DFT results

Compound  Symmetry  System  Method  Remark  Result
AsF⁺ formation from gas-phase AsFBr (e⁻ + AsFBr → AsF⁺ + Br + 2e⁻)  -  -  PBE0-D3(BJ)//ωB97X-D3(BJ)  not checked against measurements  thermodynamic threshold (T = 0 K) 12.21 eV
SiHOH adsorbed on the Mo(111) surface  -  -  r²SCAN+rVV10//rev-vdW-DF2  the same calculation in rev-vdW-DF2 missed its lab check  formation energy E_f with respect to gaseous H2O, SiH4 and H2 -3.34 eV
polar orthorhombic (Pca21) ZrO2 with Zn on 3.12% of the cation sites and W on 3.12% of the cation sites  -  fully relaxed, single Zr30ZnWO64 SQS  PBEsol  not checked against measurements  Hill-averaged bulk modulus 195 GPa; Hill-averaged shear modulus 97 GPa
ZnInGaO4  R3m  Re on Ga's site  r2SCAN  the spin is unsure  on-site magnetic moment of Re in the +2 charge state, integrated over the PAW sphere 1.55 Bohr magnetons; on-site magnetic moment of Re in the +1 charge state, integrated over the PAW sphere 2.33 Bohr magnetons; on-site magnetic moment of Re in the 0 charge state, integrated over the PAW sphere 3.06 Bohr magnetons
isolated Co⁰–Co⁰ atom pair  -  lowest state found, referenced to the free atoms  scalar-relativistic LDA  not checked against measurements  interatomic potential at 1.2 Å 17.32 eV; interatomic potential at 1.3 Å 8.076 eV; interatomic potential at 1.4 Å 2.867 eV; interatomic potential at 1.5 Å -0.469 eV; interatomic potential at 1.6 Å -2.463 eV; interatomic potential at 1.8 Å -4.035 eV
clean m-ZrO2(-111)  -  surface O atom (bonded to 2 Zr, and to Mo of the adsorbate; 0.2 Å above the adsorbate-free surface's top heavy atom) beside intact adsorbed MoO2Cl2, θ = 0.75 nm⁻²  r²SCAN on r²SCAN+rVV10 geometries  at best metastable, as a reacted form is lower  ground-state Bader charge of O -1.14 e; Bader atomic charge q(O) in the core-hole final state, hole charge counted -0.74 e
abstraction reaction RhCl(CO)2 + SiCl3 → Rh(CO)2 + SiCl4 in the gas phase  -  -  ωB97X-D3(BJ)  -  q_Hirshfeld(Rh) in product 1 0.03 e; Si-Cl distance (new bond, second product) 2.02 Å; Mayer bond order of the new Si-Cl bond in the second product 1.25; Hirshfeld atomic charge of Si in the second reaction product 0.34 e
the gas-phase dissociative electron attachment e⁻ + MoO2(NH2) → MoO2⁻ + NH2  -  -  ωB97M-V//ωB97X-D3(BJ)  not checked against measurements  thermodynamic threshold (T = 0 K) 2.10 eV
Ge_Ru defect 2.3 Å below the Ru(10-11) surface  -  -  RPBE on rescaled rev-vdW-DF2 geometries  the same calculation in rev-vdW-DF2 missed its lab check on pure metals  substitution energy E_sub (Ge on the Ru site, elemental solid reference states) 0.43 eV; E_seg (vs. equivalent site 4.4 Å deep, negative when this site is preferred) 0.18 eV
BaTiO3  P4mm  tetragonal perovskite structure, in shear on (010) along [001], other stresses relaxed  r2SCAN  in r2SCAN the structure is unstable, or nearly so, even before it's strained  relative change in shear-plane spacing at 12.2% shear strain 8.5 %; relative change in shear-plane spacing at 14% shear strain 10.8 %; relative change in shear-plane spacing at 14.8% shear strain 12.2 %; relative change in shear-plane spacing at 15.8% shear strain 14.0 %; relative change in shear-plane spacing at 17.5% shear strain 18.5 %
gaseous NOI  -  name: iodooxonitrogen  PBE0-D3(BJ)//ωB97X-D3(BJ)  not checked against measurements  vertical ionization potential 9.58 eV; adiabatic ionization energy (AIE) 9.18 eV; vertical first electron affinity 1.73 eV; electron affinity (adiabatic, anion in loosely held pieces) 2.43 eV
single Ge-for-Ta substitution 0.6 Å deep in the N-terminated ε-TaN(10-11) slab  -  Ge displaced from the lattice site after relaxation  RPBE on rescaled rev-vdW-DF2 geometries  the same calculation in rev-vdW-DF2 missed its lab check on pure metals; reference state: metastable, as a structure with a displaced host atom lies lower  E_seg (vs. equivalent site 3.7 Å deep, negative when this site is preferred) -3.82 eV